[GW (G0W0 from HSE06)] Rb2AuAgSe2 (C2/m): theoretical energy gap = 3.0 eV
[r²SCAN] Cd7 S4 Te3 (R3m, #160): density ρ = 5.248 g/cm^3, avg. NN distance rNN = 2.633 Å, a-axis lattice constant = 4.358 Å, c-axis lattice parameter = 74.91 Å, mean distance between the cadmium site and the 4 closest atoms = 2.677 Å
[OFR2] Ni3 Pd3 Ti2 (C222, #21): mean atomic volume = 13 A^3/atom
[r²SCAN] Cu1 N1 Ti2 Zr1 (P4/mmm, #123) (remark: without LO-TO splitting): highest-frequency Γ mode without LO–TO splitting = 674 cm^-1
[rVV10] As1 S1 Si1 (P-1, #2), -1.2% axial strain in the [100] direction: theoretical energy gap = 1.1 eV
[SevenNet-l3i5 (machine-learned potential)] Ir1 Mg3 Sc4 (P4/mmm, #123): bulk modulus B = 46 GPa
[PBEsol] Mo3 Ti1 (P4/mmm, #123): bulk modulus B = 231 GPa
[PBEsol+SOC] S5 Te3 V3 Zr1 (P3m1, #156): density of states within about 0.4 eV of the Fermi energy = 0.735 states/eV per atom, largest single-site spin moment (m_max) = 1.238 μB, largest orbital moment magnitude on any atom = 0.026 μB
[r2SCAN+D3(BJ)] Ca2 In2 S5 (P-3m1, #164), biaxial ε∥ = -0.8%, (0001) plane: mean atomic volume = 25 A^3/atom
[r²SCAN] Be1 S4 Zn3 (I-42m, #121) (remark: without LO-TO splitting): highest-frequency Γ mode without LO–TO splitting = 515 cm^-1
[PBEsol] Cd1 Sn1 Sr1 (P6_3mc, #186): formation energy from the elements = -0.6 eV/atom
[PBEsol] F2 I2 Pd1 Rb2 (Pmm2, #25): lowest zone-centre optic mode frequency (negative when imaginary) = 26.26 cm^-1